Simulation summary

P-doped Σ11 (113)[1-10] symmetric tilt grain boundary in fcc Ir, one impurity atom per 0.86 nm² by r2SCAN meta-GGA (remark: not checked against measurements) -> energy change on moving the solute from a substitutional site in bulk Ir to its most stable site on either fracture surface -4.02 eV
Cl at the coincidence interface of Ir(111) with bcc Ta(110), Γ = 1/0.77 atoms/nm², 6:5 interface supercell, twisted by 19.5°, Ta lattice strained 0.8% and -1.3% by r2SCAN meta-GGA (remark: not checked against measurements; an idealized interface, with no sites tried inside the Ta; the conductor would break within itself first) -> impurity segregation energy at the cleaved Ta surface with respect to a substitutional site in the Ir bulk (negative values favour segregation) -7.98 eV
Cl at the Ir(111)/Ti(0001) coincidence interface, Γ = 1/1.02 atoms/nm², 16:13 interface supercell, twisted by 13.9°, Ti lattice strained 2.7% and 2.7% by r2SCAN meta-GGA (remark: not checked against measurements; an idealized interface, with no sites tried inside the Ti; the interface's composition is only metastable; a lower structure may exist; a lower, rearranged form isn't counted; the conductor would break within itself first) -> free-surface segregation energy of a solute from a substitutional site in bulk Ir to the Ir fracture surface (negative if bound) -6.27 eV
thorium at the coherent interface between Ir(111) and Ru(0001), Γ = 1/0.77 atoms/nm², 1:1 interface supercell, twisted by 0°, Ru lattice strained 0.5% and 0.5% by r2SCAN meta-GGA (remark: not checked against measurements; an idealized interface, with no sites tried inside the Ru; the conductor would break within itself first) -> free-surface segregation energy of a solute from a substitutional site in bulk Ir to the Ir fracture surface (negative if bound) -4.39 eV
Co at the coincidence interface of Ir(111) with Ti-terminated TiN(111), one solute atom per 1.02 nm², matched at 16:13 surface cells, rotated by 13.9°, TiN strained by 0.8% and 0.8% by r2SCAN meta-GGA (remark: not checked against measurements; an idealized interface, with no sites tried inside the TiN; the conductor would break within itself first) -> free-surface segregation energy of a solute from a substitutional site in bulk Ir to the Ir fracture surface (negative if bound) -0.30 eV
P at the Ir(111)/TaN(0001) coincidence interface with Ta-terminated WC-type TaN, 1 solute per 1.02 nm², 16:13 surface unit cell match, twist angle 13.9°, TaN strain 2.7% and 2.7% by r2SCAN meta-GGA (remark: not checked against measurements; an idealized interface, with no sites tried inside the TaN; the host has moments that may be an artifact; the conductor would break within itself first) -> free-surface segregation energy of a substitutional solute in bulk iridium, segregated to the TaN fracture surface (negative if bound) -4.09 eV